First-principles data

Formula	Symmetry	System	Theory	Remark	Result
Si diffusion into the Ru(101̄1) surface	-	1.5 Si atoms/nm², from its most stable site on the surface to that 2.15 to 4.3 Å deep	rev-vdW-DF2	not checked against measurements; the saddle leads to a state with a displaced host atom	rate prefactor (300 °C) 2.7e+12 s⁻¹
reaction Cu(hfac)(cod)* → Cu(CF3C(O)CC(CF3)O)(cod)* + H* on Al/Cu-terminated η2-CuAl(001) (axes b < c < a)	-	cod: 1,5-cyclooctadiene, hfac: hexafluoroacetylacetonate	harmonic transition-state theory on rev-vdW-DF2	this method missed its lab check on barriers; an adsorbed state has a lower form, perhaps behind a barrier; it probably has a faster way to split	log10 of the forward rate constant in s⁻¹ (200 °C) -10.1; log10 of the forward rate constant in s⁻¹ (300 °C) -6.0; log10 of the forward rate constant in s⁻¹ (400 °C) -3.1
MgAl₂O₄ spinel	Fd3̄m	point defect P_Al	HSE06 hybrid DFT	a further charge may be stable	highest stable charge 2 e; lowest stable charge 0.00 e
monoclinic ZrO2	P21/c	Au on Zr's site, charge 0, spin 1/2, about C1 symmetry, nucleus: Zr with 7 O at 2.05 to 2.29 Å, 2.12 Å from the atom with the most spin	r2SCAN on HSE06 geometries	this charge is never the stable one; the isotropic part lacks core polarization; in a test radical the isotropic part was over 25% off the all-electron value	axial ⁹¹Zr hyperfine coupling b (A∥ = a + 2b) 0.62 MHz
amorphous ZrO2 on amorphous Al2O3	-	Zr atom (bonded to 6 O at 2.04 to 2.35 Å; 2.3 Å from the defect's centre; 4.2 Å into the amorphous ZrO2 from the interface) at an O vacancy (charge 0; 5.6 Å into the amorphous ZrO2 from the interface) in a stack	HSE06 ΔSCF	atoms' shifts narrowly missed their lab check; one small model of the interface	core-level Zr 3d binding-energy shift (relative to the mean line inside the amorphous ZrO2 without the defect) -1.38 eV
O vacancy with added N near the amorphous SiO₂/amorphous InGaZnO₄ interface	-	0.3 Å into the amorphous SiO2 from interface 1	r2SCAN meta-GGA	one site in one model; a metastable level in HSE06; the passivant doesn't stay bonded at the defect; the defect moves or rebonds away from this site; a nearby site is lower; a lower state of another sort isn't counted; includes a wider rearrangement of the stack; an unsure charge correction; its depth differs with its charge; the same calculation in HSE06 missed its lab check	transition level above valence band of amorphous InGaZnO4 (+5/+4) 1.34 eV
gas-phase oxidative addition CuCp + SiH2Cl2 → CuH(SiHCl2)Cp	-	-	PW6B95-D3(BJ)//ωB97X-D3(BJ)	the same calculation in ωB97M-V missed its lab check on transition metals' reaction enthalpies; a species has a lower, rearranged form; a species is a high-lying triplet, not what would really form	reaction enthalpy at 298 K 148.1 kJ/mol
zincblende GaP	-	point defect Alᵢ, charge +1, no free-carrier scattering, 1e20 defects/cm³	PBEsol (partly with r2SCAN force constants) + T-matrix and Boltzmann transport	the same calculation in r2SCAN missed its lab check on dopants that give free carriers; the defect's scattering is probably a little low; may not be converged in the phonon mesh	lattice thermal conductivity at 300 K (free paths limited by boundaries to 20 nm) 5.47 W/(m K); lattice thermal conductivity at 300 K (free paths limited by boundaries to 100 nm) 10.2 W/(m K); lattice thermal conductivity at 300 K (free paths limited by boundaries to 1000 nm) 18.3 W/(m K)